Computed values

* Mo2CaO4 (Imma), W atom occupying a Mo lattice site (W_Mo), 1 out of 8: GGA-PBEsol (remark: doubtful: the cell isn't fully relaxed) net spin moment of the cell 0.032 μB, largest spin moment on one atom 1.185 μB
* X1-Gd2SiO5, Sm atom occupying a Gd lattice site (Sm_Gd) (9-fold site), 1 out of 8: GGA-PBEsol net spin moment of the cell 54 μB, largest spin moment on one atom 6.804 μB
* Ti2Ga2O7 (P21/c), Cd atom occupying a Ga lattice site (Cd_Ga), 1 out of 8: SOGGA net spin moment of the cell 0.999 μB, largest spin moment on one atom 0.532 μB
* zero-dimensional perovskite PbCs4Br6, In atom occupying a Pb lattice site (In_Pb), 1 out of 4: LDA net spin moment of the cell 1 μB, largest spin moment on one atom 0.488 μB
* M-type TaGdO4, Lu atom occupying a Gd lattice site (Lu_Gd), 1 out of 4: r²SCAN net spin moment of the cell 21 μB, largest spin moment on one atom 6.928 μB
* KPdH (Cmcm), neutral K vacancy, 36-atom cell: HLE16 net spin moment of the cell 0.999 μB, largest spin moment on one atom 0.087 μB
* HZn2BO4 (P21), Si atom occupying a B lattice site (Si_B), 12.5% Si doping: r²SCAN net spin moment of the cell 1 μB, largest spin moment on one atom 0.114 μB
* InSr2NaBr6 (R3), neutral vacant Br site (Va_Br) (site 1 of 2), periodic cell with 30 atoms: r²SCAN net spin moment of the cell 1 μB, largest spin moment on one atom 0.163 μB
* NaAu3HfTe4 (P-43m), neutral Hf vacancy, 36-atom cell: r²SCAN (remark: doubtful: the moment doesn't fit the electron count, so bands are partly filled on this k-mesh) net spin moment of the cell 2.444 μB, largest spin moment on one atom 0.233 μB
* In2ZnSe4 (P-42m), P atom occupying a Se lattice site (P_Se), 1 out of 16: GGA-PBEsol net spin moment of the cell 1 μB, largest spin moment on one atom 0.393 μB
* Cu2SiS3 (Cmc21), Cd atom occupying a Cu lattice site (Cd_Cu), 1 out of 12: MS-PBEl net spin moment of the cell 0.996 μB, largest spin moment on one atom 0.195 μB
* Ba2BiTaO6 (R-3), Cr substituting for Bi, 1 in 4: r²SCAN+rVV10 net spin moment of the cell 3 μB, largest spin moment on one atom 2.670 μB
* Na2CdSnO4 (P2/m), neutral Na-on-Sn antisite, 32-atom cell: r²SCAN net spin moment of the cell 3 μB, largest spin moment on one atom 0.469 μB
* AuNaCs2F6 (I4/mmm), O atom occupying a F lattice site (O_F) (6-fold site), 1 out of 18: OFR2 net spin moment of the cell 1 μB, largest spin moment on one atom 0.638 μB
* Nb3Ta4N7 (P-6m2), C atom occupying a N lattice site (C_N) (site 4 of 4), 3.57% C doping: HSEsol (remark: doubtful) net spin moment of the cell 0.000 μB, largest spin moment on one atom 0.000 μB
* NaCl-type NpP, Se atom occupying a P lattice site (Se_P), 12.5% Se doping: HSE06 net spin moment of the cell 29.09 μB, largest spin moment on one atom 3.212 μB
* Al2BaS4 (P4/nbm), neutral vacant Al site (Va_Al) (site 1 of 2), periodic cell with 28 atoms: EV93 net spin moment of the cell 1 μB, largest spin moment on one atom 0.284 μB
* NiSc7Br12 (R-3), neutral vacant Sc site (Va_Sc) (next to 6 Br), periodic cell with 40 atoms: r²SCAN+rVV10 net spin moment of the cell 1 μB, largest spin moment on one atom 0.047 μB
* Mo3S5Se (P3m1), Bi atom occupying a Mo lattice site (Bi_Mo) (site 2 of 3), 1 out of 12: r²SCAN net spin moment of the cell 0.992 μB, largest spin moment on one atom 0.235 μB
* α-As2Te3, Mo atom occupying an As lattice site (Mo_As) (6-fold site), 12.5% Mo doping: PBEsol+SOC net spin moment of the cell 2.99 μB, largest spin moment on one atom 2.014 μB, largest orbital moment on one atom, in size 0.004 μB
* monoclinic FeAsO4 (P21/c), Ni substituting for Fe, 1 in 8: HSEsol (remark: not the ground state; doubtful: a missing or small moment may come from starting with too little spin, or none) net spin moment of the cell 36 μB
* ZnCaTeO5 (C2/c), neutral vacant Zn site (Va_Zn), periodic cell with 32 atoms: r²SCAN+D3(BJ) net spin moment of the cell 2 μB, largest spin moment on one atom 0.426 μB
* ZnMgSiO4 (Pmc21), Cu atom occupying a Mg lattice site (Cu_Mg), 1 out of 4: r²SCAN net spin moment of the cell 1 μB, largest spin moment on one atom 0.663 μB
* Na2BSO4F3 (P-1), N atom occupying an O lattice site (N_O) (site 2 of 4), 4.17% N doping: r²SCAN+D3(BJ) net spin moment of the cell 1 μB, largest spin moment on one atom 0.523 μB
* MgV2O6 (C2/m), Sc substituting for V, 1 in 6: GGA-PBEsol (remark: doubtful: the run may have ended in a false, metastable or unconverged electronic or spin state) net spin moment of the cell 2 μB, largest spin moment on one atom 0.924 μB
* Al4PAsSb2 (R3m), Ge atom occupying an Al lattice site (Ge_Al) (next to 1 As and 3 P), 1 out of 16: GGA-PBEsol (remark: doubtful: the moment doesn't fit the electron count, so bands are partly filled on this k-mesh) net spin moment of the cell 0.556 μB, largest spin moment on one atom 0.089 μB
* AgUBa3S6 (R-3c), Ta atom occupying a U lattice site (Ta_U), 1 out of 4: r²SCAN net spin moment of the cell 3 μB, largest spin moment on one atom 1.163 μB
* Al2NP (P3m1), Se substituting for P (site 2 of 2), 1 in 8: N12 (remark: doubtful) net spin moment of the cell 0.122 μB, largest spin moment on one atom 0.006 μB
* TaVO4 (C2/m), neutral vacant vanadium site (Va_V), periodic cell with 36 atoms: GGA-PBEsol (remark: doubtful: it relaxed to a cell whose proportions differ from the given one's by over 8%) net spin moment of the cell 7 μB, largest spin moment on one atom 1.151 μB
* LiBrF4 (I-4), neutral vacant F site (Va_F), periodic cell with 48 atoms: r²SCAN+D4 net spin moment of the cell 1 μB, largest spin moment on one atom 0.352 μB
* Zn6CdMgO8 (Pm), neutral vacant Zn site (Va_Zn) (site 1 of 6), periodic cell with 32 atoms: r²SCAN+D3(BJ) net spin moment of the cell 1.995 μB, largest spin moment on one atom 0.400 μB
* CoC4N2H4Cl2, As substituting for C in a sheet, 1 in 8: PBEsol+SOC net spin moment of the cell 1 μB, largest spin moment on one atom 1.043 μB, largest orbital moment on one atom, in size 0.043 μB